tetragonal Li3La4CuO4Te4 [No. 111] by r2SCAN meta-GGA → volume 21 Å³ per atom
rhombohedral CdTiO3 [No. 161] by r2SCAN meta-GGA → net moment 0.0 μB per atom
monoclinic Ta2TeO8 [No. 14] by r2SCAN meta-GGA → bulk modulus 126 GPa
rhombohedral Ir2SbAsS2 [No. 146] by HSE06 hybrid DFT → calculated band gap 2.3 eV
tetragonal Rh3Si [No. 140] by r2SCAN meta-GGA → volume 13 Å³ per atom
MgZnBe2Se4 [I-4] by r2SCAN+rVV10 → bulk modulus 69 GPa
hexagonal SrBe3O4 [No. 190] by derived from r2SCAN, and from the RPA on the lowest face (on RPBE's orbitals, with r2SCAN's relaxation) → Griffith toughness by the RPA 0.65 MPa √m
tetragonal K2BaSiTe4(110) surface [No. 121] by r2SCAN+rVV10 → surface energy 0.3 J/m²
RbGa3O5 [R-3c], interstitial H by r2SCAN, against HSE06's band edges → formation energy of interstitial H⁺ at the valence-band top, from H2 gas -2.24 eV
triclinic Cs4MgS3 [No. 2] by r2SCAN+rVV10 → volume 34 Å³ per atom
monoclinic CaAlSnN3 [No. 9] by derived from HSE06, and from the study of doping limits (r2SCAN, against HSE06's band edges) → span between the two doping limits 1.04 eV
Pt2B [P-3m1], (0001) surface by r2SCAN+rVV10 → surface energy 1.9 J/m²
tetragonal LaB3N [No. 139] by r2SCAN meta-GGA → volume 12 Å³ per atom
ScAg3In2 [P-62m], (11-20) surface by r2SCAN meta-GGA → surface energy 0.5 J/m²
BaAgB3O6 [C2221] by DFT (PBEsol) → calculated least direct gap 3.18 eV
K3Na3Bi7Te14 [R-3], (0001) surface by r2SCAN+rVV10 → surface energy 0.4 J/m²
monoclinic ThZr4Ti2TcSe16(001) surface [No. 12] by r2SCAN+rVV10 → ionization potential 5.9 eV
rhombohedral Ni12In10SnBi3 [No. 160] by r2SCAN meta-GGA (remark: the magnetic order is undecided) → largest atomic moment 0.09 μB, magnetisation 0.00 T, size of the spin polarisation at Fermi level 6 %, lead of parallel spins over the best other order 0.0 meV per magnetic atom
hexagonal Hf3Mo2Si3(10-11) surface [No. 193] by r2SCAN meta-GGA → surface energy 2.4 J/m²
monoclinic SrPbPt2O6 [No. 11] by HSE06 hybrid DFT → calculated band gap 2.9 eV
orthorhombic Sc2B3C(111) surface [No. 69] by r2SCAN meta-GGA → work function 3.6 eV
cubic Na6Sn2(BO3)4(SO4) [No. 203] by r2SCAN meta-GGA → bulk modulus 70 GPa
trirutile MgTa2O6 by r2SCAN meta-GGA → shear modulus 102 GPa, Young's modulus 260 GPa
trigonal Mn2Co3As [No. 164] by r2SCAN meta-GGA → volume 12 Å³ per atom
trigonal InGaSe3 [No. 159] by r2SCAN+rVV10 → barrier to sliding 0.50 meV/Å²
trigonal Pd5B2(0001) surface [No. 164] by r2SCAN meta-GGA → surface energy 1.4 J/m²
Ba2Sr4Cd3Mo3O18 [P-3], (0001) surface, against: GaAs by band alignment (HSE06, as a correction to r2SCAN+rVV10) → barrier for electrons from GaAs by HSE06 at the most stable face 1.74 eV, barrier for holes from GaAs by HSE06 at the most stable face 0.59 eV, limiting barrier from GaAs by HSE06 0.59 eV
monoclinic CsMo30Sb12P24 [No. 6] by r2SCAN+rVV10 → energy of formation -0.5 eV per atom
KBa2AlO4 [Pnma] by HSE06 hybrid DFT → calculated least direct gap 5.26 eV
rhombohedral Mg2Be17(11-23) surface [No. 166] by r2SCAN meta-GGA → surface energy 1.8 J/m²
orthorhombic Os2Ir5Al8 [No. 65] by r2SCAN meta-GGA → volume 13 Å³ per atom
orthorhombic Al2GeSe [No. 33] by HSE06 hybrid DFT → calculated band gap 2.0 eV